| Crystal | Method | Result |
|---|---|---|
| S substituting for Si in plane 1 (site 3, 2 Ti, 2 Ge and 1 Si neighbors) of the amorphous Ti<sub>0.50</sub>(Si,Ge)0.50/Si<sub>0.5</sub>Ge<sub>0.5</sub> interface (wide sample 3) | r2SCAN (VASP, relaxed, k points: 3) | ΔE<sub>seg</sub> (bulk reference) -2.82 eV; change in electron barrier height (ΔΦ<sub>B</sub>,n) 0.009 eV; extra volume due to the impurity atom 2.61 Å3 |
| P-for-Si substitution on the amorphous side of the Ti<sub>0.50</sub>(Si,Ge)0.50/Si<sub>0.5</sub>Ge<sub>0.5</sub> junction (sample 15, site 2, local environment: 1 Ti, 2 Ge, 2 Si) | HSE06+SOC | ΔE<sub>seg</sub> (bulk reference) -0.83 eV; change in electron barrier height (ΔΦ<sub>B</sub>,n) -0.140 eV |
| Ga_Si at the a-Ti<sub>0.33</sub>(Si,Ge)0.67/Si<sub>0.5</sub>Ge<sub>0.5</sub> contact (sample 3, plane 1, site 1, neighbours: 1 Ge, 3 Si) | HSE06+SOC | ΔE<sub>seg</sub> (bulk reference) -0.44 eV; change in electron barrier height (ΔΦ<sub>B</sub>,n) 0.410 eV |
| Sb_Si at the a-Ti<sub>0.50</sub>Si<sub>0.50</sub>/Si contact (plane 3, site 4, 4 Si neighbours, sample 14) | HSE06+SOC | ΔE<sub>seg</sub> (bulk reference) -0.75 eV; change in electron barrier height (ΔΦ<sub>B</sub>,n) -0.110 eV |
| sample 6 of the Si/amorphous Ti<sub>0.50</sub>Si<sub>0.50</sub> junction with Si replaced by Al at site 5 of the film (neighbour shell of 6 Ti and 2 Si) | r2SCAN (VASP, relaxed) | ΔE<sub>seg</sub> (bulk reference) -0.48 eV; change in electron barrier height (ΔΦ<sub>B</sub>,n) 0.031 eV; extra volume due to the impurity atom 0.816 Å3 |
| In_Si at the a-Ti<sub>0.62</sub>(Si,Ge)0.38/Si<sub>0.5</sub>Ge<sub>0.5</sub> contact (sample 1, plane 3, site 1, neighbours: 2 Ge, 2 Si) | r2SCAN (VASP, relaxed) | ΔE<sub>seg</sub> (bulk reference) -0.23 eV; change in electron barrier height (ΔΦ<sub>B</sub>,n) 0.331 eV; extra volume due to the impurity atom 8.12 Å3 |
| P_Si at the a-Ti<sub>0.50</sub>Si<sub>0.50</sub>/Si contact (plane 4, site 1, 4 Si neighbours, sample 3) | r2SCAN (our DFT code, on VASP's structure) | ΔE<sub>seg</sub> (bulk reference) -0.05 eV; change in electron barrier height (ΔΦ<sub>B</sub>,n) -0.296 eV |
| sample 2 of the Ge/amorphous Ti<sub>0.50</sub>Ge<sub>0.50</sub> junction with Ge replaced by Se at site 7 of the film (neighbour shell of 4 Ti and 1 Ge) | r2SCAN (our DFT code, on VASP's structure) | ΔE<sub>seg</sub> (bulk reference) -2.78 eV; change in electron barrier height (ΔΦ<sub>B</sub>,n) 0.021 eV |
| B_Ge at the a-Ti<sub>0.50</sub>Ge<sub>0.50</sub>/Ge contact (plane 2, site 2, 4 Ge neighbours, sample 1) | r2SCAN (our DFT code, on VASP's structure) | ΔE<sub>seg</sub> (bulk reference) 0.21 eV; change in electron barrier height (ΔΦ<sub>B</sub>,n) 0.212 eV |
| Al for Ge in plane 1 (site 4, with 3 Ti, 2 Ge and 1 Si as neighbours) at a contact of amorphous Ti0.50(Si,Ge)0.50 on Si0.5Ge0.5, sample 9 | HSE06 (VASP, unrelaxed, spin: True) | ΔE<sub>seg</sub> (bulk reference) -0.64 eV; change in electron barrier height (ΔΦ<sub>B</sub>,n) 0.252 eV |
| wide model 1 of the a-Ti<sub>0.50</sub>Si<sub>0.50</sub>/Si interface with B_Si in plane 3 (site 1, 4 Si in the first shell) | HSE06 (VASP, unrelaxed, spin: True) | ΔE<sub>seg</sub> (bulk reference) -1.20 eV; change in electron barrier height (ΔΦ<sub>B</sub>,n) 0.199 eV |
| sample 15 of the Si/amorphous Ti<sub>0.50</sub>Si<sub>0.50</sub> junction with Si replaced by Ga at site 4 of the film (neighbour shell of 6 Ti and 2 Si) | r2SCAN (our DFT code, on VASP's structure) | ΔE<sub>seg</sub> (bulk reference) -0.79 eV; change in electron barrier height (ΔΦ<sub>B</sub>,n) -0.091 eV |
| substitutional Sb on the Si site (site 1, 4 Ti and 3 Ge neighbors) in the amorphous Ti<sub>0.62</sub>(Si,Ge)0.38 contact film on Si<sub>0.5</sub>Ge<sub>0.5</sub> (sample 3) | r2SCAN (VASP, unrelaxed, cutoff ev: 450, datasets: semicore, spin orbit: False) | ΔE<sub>seg</sub> (bulk reference) -0.7 eV; change in electron barrier height (ΔΦ<sub>B</sub>,n) -0.086 eV |
| As substituting for Si in atomic layer 2 of the interface between amorphous Ti<sub>0.50</sub>Si<sub>0.50</sub> and Si (site 1, coordinated by 1 Ti and 4 Si, sample 7) | HSE06+SOC | ΔE<sub>seg</sub> (bulk reference) -0.35 eV; change in electron barrier height (ΔΦ<sub>B</sub>,n) -0.226 eV |
| B for Si in plane 4 (site 2, with 4 Si as neighbours) at a contact of amorphous Hf0.50Si0.50 on Si, sample 1 | r2SCAN (our DFT code, on VASP's structure, spin orbit: False) | ΔE<sub>seg</sub> (bulk reference) -0.37 eV; change in electron barrier height (ΔΦ<sub>B</sub>,n) 0.840 eV |
| C_Si at the a-Ti<sub>0.62</sub>(Si,Ge)0.38/Si<sub>0.5</sub>Ge<sub>0.5</sub> contact (sample 1, plane 4, site 1, neighbours: 2 Ge, 2 Si) | r2SCAN (VASP, relaxed, cells: 4) | ΔE<sub>seg</sub> (bulk reference) -0.11 eV; change in electron barrier height (ΔΦ<sub>B</sub>,n) -0.004 eV; extra volume due to the impurity atom -15.6 Å3 |
| Sn for Si in plane 2 (site 4, with 1 Ti and 4 Si as neighbours) at a contact of amorphous Ti0.50Si0.50 on Si, sample 15 | HSE06+SOC | ΔE<sub>seg</sub> (bulk reference) -0.17 eV; change in electron barrier height (ΔΦ<sub>B</sub>,n) -0.06 eV |
| Sn for Si in plane 2 (site 1, with 4 Si as neighbours) at a contact of amorphous Co0.50Si0.50 on Si, sample 4 | HSE06+SOC | ΔE<sub>seg</sub> (bulk reference) 0.01 eV; change in electron barrier height (ΔΦ<sub>B</sub>,n) -0.01 eV |
| As for Si in plane 4 (site 1, with 4 Si as neighbours) at a contact of amorphous Mo0.33Si0.67 on Si, sample 1 | r2SCAN (our DFT code, on VASP's structure) | ΔE<sub>seg</sub> (bulk reference) -0.4 eV; change in electron barrier height (ΔΦ<sub>B</sub>,n) -0.611 eV |
| P substituting for Si in atomic layer 1 of the interface between amorphous Co<sub>0.50</sub>Si<sub>0.50</sub> and Si (site 1, coordinated by 1 Co and 3 Si, sample 2) | HSE06+SOC | ΔE<sub>seg</sub> (bulk reference) -1.09 eV; change in electron barrier height (ΔΦ<sub>B</sub>,n) -0.250 eV |
| Sb in a void of the film (site 1, with 5 Hf and 5 Si as neighbours) at a contact of amorphous Hf0.50Si0.50 on Si, sample 2 | HSE06+SOC | ΔE<sub>seg</sub> (bulk reference) 0.05 eV; change in electron barrier height (ΔΦ<sub>B</sub>,n) -0.05 eV |
| As_Si at the a-Ni<sub>0.50</sub>Si<sub>0.50</sub>/Si contact (plane 3, site 3, 4 Si neighbours, sample 4) | HSE06+SOC | ΔE<sub>seg</sub> (bulk reference) -0.77 eV; change in electron barrier height (ΔΦ<sub>B</sub>,n) -0.826 eV |
| B_Ge at the a-Ti<sub>0.50</sub>(Si,Ge)0.50/Si<sub>0.5</sub>Ge<sub>0.5</sub> interface (layer 1, site 2, neighbors: 2 Ti + 2 Ge + 2 Si, sample 4) | r2SCAN (VASP, relaxed, k points: 4) | ΔE<sub>seg</sub> (bulk reference) -0.05 eV; change in electron barrier height (ΔΦ<sub>B</sub>,n) 0.066 eV; extra volume due to the impurity atom -12.2 Å3 |
| B_Si at the a-Ni<sub>0.50</sub>Si<sub>0.50</sub>/Si contact (plane 2, site 2, 4 Si neighbours, sample 3) | r2SCAN (VASP, relaxed) | ΔE<sub>seg</sub> (bulk reference) -0.11 eV; change in electron barrier height (ΔΦ<sub>B</sub>,n) 0.303 eV; extra volume due to the impurity atom -13.1 Å3 |
| As substituting for Si in atomic layer 2 of the interface between amorphous Zr<sub>0.50</sub>Si<sub>0.50</sub> and Si (site 2, coordinated by 1 Zr and 4 Si, sample 2) | HSE06+SOC | ΔE<sub>seg</sub> (bulk reference) -0.8 eV; change in electron barrier height (ΔΦ<sub>B</sub>,n) -0.164 eV |
| Al_Si at the a-Co<sub>0.50</sub>Si<sub>0.50</sub>/Si contact (plane 4, site 1, 4 Si neighbours, sample 1) | HSE06+SOC | ΔE<sub>seg</sub> (bulk reference) -0.4 eV; change in electron barrier height (ΔΦ<sub>B</sub>,n) 0.440 eV |
| Se_Si in the amorphous layer of the a-Ti<sub>0.50</sub>(Si,Ge)0.50/Si<sub>0.5</sub>Ge<sub>0.5</sub> contact (wide sample 1, site 1, neighbors: 3 Ge + 1 Si) | HSE06+SOC | ΔE<sub>seg</sub> (bulk reference) -2.35 eV; change in electron barrier height (ΔΦ<sub>B</sub>,n) -0.197 eV |
| Sn_Si at the a-Mo<sub>0.33</sub>Si<sub>0.67</sub>/Si contact (plane 5, site 1, 4 Si neighbours, sample 3) | r2SCAN (VASP, relaxed, k points: 4, spin orbit: False) | ΔE<sub>seg</sub> (bulk reference) 0.1 eV; change in electron barrier height (ΔΦ<sub>B</sub>,n) -0.03 eV; extra volume due to the impurity atom 7.41 Å3 |
| Sb for Si in plane 3 (site 1, with 4 Si as neighbours) at a contact of amorphous Ni0.50Si0.50 on Si, sample 3 | r2SCAN (VASP, relaxed) | ΔE<sub>seg</sub> (bulk reference) -0.64 eV; change in electron barrier height (ΔΦ<sub>B</sub>,n) -0.801 eV; extra volume due to the impurity atom 8.27 Å3 |
| Sb for Si in plane 2 (site 4, with 1 Co and 4 Si as neighbours) at a contact of amorphous Co0.50Si0.50 on Si, sample 2 | r2SCAN (VASP, relaxed, k points: 4, spin orbit: False) | ΔE<sub>seg</sub> (bulk reference) -0.84 eV; change in electron barrier height (ΔΦ<sub>B</sub>,n) -0.260 eV; extra volume due to the impurity atom 9.45 Å3 |
| In in a void on the film side of the a-Ti<sub>0.50</sub>Ge<sub>0.50</sub>/Ge interface (sample 2, site 3, coordinated by 2 Ti and 8 Ge) | HSE06+SOC | ΔE<sub>seg</sub> (bulk reference) -0.18 eV; change in electron barrier height (ΔΦ<sub>B</sub>,n) -0.067 eV |
| Sn_Si at the a-Ni<sub>0.50</sub>Si<sub>0.50</sub>/Si contact (plane 3, site 3, 4 Si neighbours, sample 4) | r2SCAN (our DFT code, on VASP's structure, spin orbit: False) | ΔE<sub>seg</sub> (bulk reference) -0.16 eV; change in electron barrier height (ΔΦ<sub>B</sub>,n) -0.017 eV |